Calculated properties

r2SCAN+rVV10 run on initially unpassivated tungsten (110) surface with hydrogen adsorbed to an areal density of 28.3 atoms/nm², 0.85 nm² slab cell (remark: from a provisional projection) finished: mean H-W ICOHP (added H bonded to 2 W) = -2.07 eV, mean H-W bond order ICOBI (added H bonded to 2 W) = 0.29